Calculated properties

GaN/SiO$_2$ heterostructure formed on the polar surfaces of GaN, O atom (bonded to 2 Si at 1.64 to 1.65 Å with an angle of 139°; 2.3 Å from the defect's centre; 2.6 Å into the amorphous SiO2 from the interface at the Ga face (0001) of GaN) at an O vacancy (charge 0; 0.7 Å into the amorphous SiO2 from the interface at the Ga face (0001) of GaN) in a stack by r²SCAN ΔSCF on HSE06 geometries (remark: atoms' shifts narrowly missed their lab check; one small model of the interface) => O 1s chemical shift from the average binding energy in the bulk-like region of the amorphous SiO$_2$ in the absence of the defect -0.33 eV
Si(110):H with a single H on every topmost Si atom, O atom (in HO4Ru; bonded to Ru, and to Si of the surface; O-Ru 1.99 Å, O-surface Si 1.63 Å) of reacted RuO4 (split into HO3Ru (with H from the slab, on Si) and O (on Si)), coverage 0.80 per nm² by PBEsol ΔSCF on r²SCAN+rVV10 geometries (remark: not checked against measurements; other products may be lower) => O 1s core-level shift (CLS) from the line of O bound to Ru in gas-phase RuO$_4$ -5.47 eV
Al2O3 on Ga-terminated GaAs(001), O atom (bonded to 2 Al at 1.82 to 1.91 Å and 1 Ga at 1.95 Å; 3.6 Å from the defect's centre; 1.2 Å into the amorphous Al2O3 from the interface) at a Ga dangling bond (backed by two As and one O) with added Cl (charge 0; 0.2 Å into the GaAs from the interface) in a stack by PBEsol ΔSCF on HSE06 geometries (remark: atoms' shifts narrowly missed their lab check; one small model of the interface) => O 1s chemical shift from the average binding energy in the bulk-like region of the amorphous Al$_2$O$_3$ in the absence of the defect -0.70 eV, initial-state contribution to the O 1s core-level shift relative to the mean line position inside defect-free amorphous Al$_2$O$_3$ 0.20 eV, core-hole relaxation contribution to the O 1s chemical shift vs. the defect-free a-Al$_2$O$_3$ interior average -0.90 eV
amorphous In-Ga mixed oxide with a molar In-to-Ga ratio of 1:2, O atom (neighbours Ga at 1.80 Å (which has 4 O), Ga at 1.90 Å (4 O), In at 2.20 Å (5 O); 2.41 Å from the defect) at interstitial H (charge -1; as H on metal; nearest metals Ga at 1.7 Å, In at 1.9 Å, In at 2.4 Å, Ga at 2.9 Å and Ga at 3.4 Å) by HSE06 ΔSCF on r²SCAN geometries (remark: not checked against measurements; a learned potential made the glass; usually not the lowest form at this charge; without the cell's charged background, about 0.2 eV higher per unit of positive charge) => O 1s core-level binding energy shift relative to the O average in the defect-free film -0.58 eV
non-crystalline In–Ga–Zn oxide with [In]:[Ga]:[Zn] = 1:3:2, O atom (neighbours Ga at 1.84 Å (which has 4 O), Ga at 1.86 Å (4 O), In at 2.24 Å (5 O); 2.74 Å from the defect) at an O vacancy holding one H (charge +1; as H on metal; the missing O was bonded to 2 In and 1 Ga; nearest metals In at 1.9 Å, In at 2.1 Å, Ga at 2.8 Å, Zn at 3.3 Å and Ga at 3.4 Å) by HSE06 ΔSCF on r²SCAN geometries (remark: not checked against measurements; a learned potential made the glass; without the cell's charged background, about 0.2 eV higher per unit of positive charge) => O 1s core-level binding energy shift relative to the O average in the defect-free film 0.44 eV
amorphous In-Ga-Zn oxide (In:Ga:Zn = 1:3:6), O atom (neighbours Ga at 1.83 Å (which has 4 O), Zn at 1.93 Å (4 O), Zn at 1.98 Å (4 O); 2.61 Å from the defect) at interstitial H (charge -1; as H on metal; nearest metals Ga at 1.6 Å, Ga at 2.0 Å, Ga at 2.9 Å, In at 3.0 Å and Zn at 3.3 Å) by LAK ΔSCF on r²SCAN geometries (remark: not checked against measurements; a learned potential made the glass; usually not the lowest form at this charge; without the cell's charged background, about 0.2 eV higher per unit of positive charge) => O 1s core-level binding energy shift relative to the O average in the defect-free film -0.46 eV
ordered Hf$_{0.5}$Zr$_{0.5}$O$_2$ [#7], defect pair of Sc at the Hf position and Sr at the Hf position, polar orthorhombic phase, Hf and Zr in alternate (001) planes, charge -1, atom: O with 1 O at 1.49 Å, 1 Sc at 2.12 Å, 1 Zr at 2.16 Å and 1 Sr at 2.53 Å, 2.1 Å from the defect by r²SCAN ΔSCF (remark: such values missed their lab check; less sure, as charge may have moved towards the hole) => ΔE$_B$(O 1s) relative to the same site in the perfect lattice 2.80 eV, O 1s core-level shift with respect to the site-averaged pristine bulk value 2.58 eV, core-hole screening component of the oxygen 1s XPS chemical shift vs. the same crystallographic site in the defect-free crystal 0.00 eV
TiN(100) (clean surface), O atom (bonded to S, and to Ti of the surface) of intact adsorbed SOCl2, coverage 0.86 per nm² by r²SCAN ΔSCF on r²SCAN+rVV10 geometries (remark: not checked against measurements; partly dissociated, with a bond stretched by over 18%; at best metastable, as a reacted form is lower) => O 1s binding energy shift relative to O bonded to S in gas-phase SOCl$_2$ (work function of the adsorbate-free surface added) -5.21 eV, O 1s BE shift, initial-state part (adsorbate-free surface WF added, reference: O bonded to S in gas-phase SOCl$_2$) -2.29 eV, electronic relaxation part of the work-function-corrected oxygen 1s XPS shift vs. O attached to S in SOCl$_2$ vapour (Φ of the adsorbate-free surface added) -2.92 eV
monoclinic gallia, defect pair of Al at the Ga position and Ge at the Ga position, charge +1, on the Ga site with 6 O at 1.94 to 2.07 Å and the Ga site with 4 O at 1.84 to 1.87 Å, atom: O with 1 Ge at 1.77 Å, 1 Al at 1.96 Å and 1 Ga at 2.03 Å, 1.8 Å from the defect by PBEsol ΔSCF on r²SCAN geometries (remark: such values missed their lab check) => ΔE$_B$(O 1s) relative to the same site in the perfect lattice 1.01 eV, O 1s core-level shift with respect to the site-averaged pristine bulk value 0.79 eV
non-crystalline In–Ga–Zn oxide with [In]:[Ga]:[Zn] = 2:1:2, O atom (neighbours Zn at 2.09 Å (which has 4 O), In at 2.22 Å (5 O), In at 2.23 Å (5 O), In at 2.34 Å (7 O)), defect-free, quenched sample 5 by r²SCAN ΔSCF (remark: not checked against measurements; a learned potential made the glass) => O 1s core-level binding energy shift relative to the O average in the defect-free film -0.05 eV
amorphous Ga-Zn mixed oxide with a molar Ga-to-Zn ratio of 5:1, O atom (neighbours Ga at 1.84 Å (which has 4 O), Ga at 1.95 Å (4 O), Ga at 2.09 Å (4 O); 1.99 Å from the defect) at an O vacancy (charge +2; the missing O was bonded to 3 Ga; nearest metals Ga at 1.7 Å, Ga at 2.4 Å, Ga at 2.7 Å, Ga at 2.9 Å and Ga at 3.2 Å) by HSE06 ΔSCF on r²SCAN geometries (remark: not checked against measurements; a learned potential made the glass; without the cell's charged background, about 0.2 eV higher per unit of positive charge) => O 1s core-level binding energy shift relative to the O average in the defect-free film 0.56 eV
bare θ-TaN(0001), ending in Ta, O atom (bonded to 3 Ta of the surface) of reacted acetic acid (split into C2H3O (on Ta), O (on Ta) and H (on Ta)), coverage 1.12 per nm² by r²SCAN ΔSCF on r²SCAN+rVV10 geometries (remark: not checked against measurements; the surface is metastable, as it has a lower form; other products may be lower) => O 1s binding energy shift relative to O bonded to C in gas-phase AcOH (work function of the adsorbate-free surface added) -2.58 eV, O 1s BE shift, initial-state part (adsorbate-free surface WF added, reference: O bonded to C in gas-phase AcOH) 1.65 eV, electronic relaxation part of the work-function-corrected oxygen 1s XPS shift vs. O attached to C in AcOH vapour (Φ of the adsorbate-free surface added) -4.23 eV
low-cristobalite SiO$_2$ (101) facet terminated by single silanols at 4.9/nm², O atom (in C3H8O3V; bonded to C and V) of the adsorbed product of the step O-VO(OiPr)2* + H2O → O-VO(OH)(OiPr)* + iPrOH (earlier: VO(OiPr)3 binds at O-H and loses OiPr as iPrOH), coverage 0.61 per nm² by PBEsol ΔSCF on r²SCAN+rVV10 geometries (remark: not checked against measurements; the product may have lower forms) => core-level O 1s binding-energy shift (relative to O bonded to C and V in gaseous VO(OiPr)3) 0.66 eV
amorphous In-Ga-Zn oxide (In:Ga:Zn = 1:2:1), O atom (neighbours Ga at 1.81 Å (which has 4 O), Zn at 2.01 Å (4 O), Zn at 2.06 Å (5 O), In at 2.24 Å (7 O)), defect-free, quenched sample 5 by LAK ΔSCF on r²SCAN geometries (remark: not checked against measurements; a learned potential made the glass) => O 1s core-level binding energy shift relative to the O average in the defect-free film -0.54 eV
amorphous Ga-Zn mixed oxide with a molar Ga-to-Zn ratio of 1:5, O atom (neighbours Zn at 1.96 Å (which has 4 O), Zn at 1.96 Å (4 O), Zn at 2.01 Å (4 O), Zn at 2.02 Å (4 O)), defect-free, quenched sample 7 by LAK ΔSCF on r²SCAN geometries (remark: not checked against measurements; a learned potential made the glass) => O 1s core-level binding energy shift relative to the O average in the defect-free film -0.53 eV
InGaZnO$_4$ in the amorphous phase, O atom (neighbours Ga at 1.85 Å (which has 3 O), Zn at 1.87 Å (4 O), In at 2.05 Å (5 O); 3.52 Å from the defect) at an O vacancy holding one H (charge -1; as H on metal; the missing O was bonded to 1 In, 2 Ga and 1 Zn; nearest metals Zn at 1.9 Å, Ga at 1.9 Å, In at 2.5 Å, Ga at 2.9 Å and Ga at 3.1 Å) by LAK ΔSCF on r²SCAN geometries (remark: not checked against measurements; a learned potential made the glass; it may ionize in a larger cell; metals trap two of the electrons, and in HSE06 such forms are almost never as stable as charge +1; includes a lasting rearrangement of the glass; without the cell's charged background, about 0.2 eV higher per unit of positive charge) => O 1s core-level binding energy shift relative to the O average in the defect-free film -0.56 eV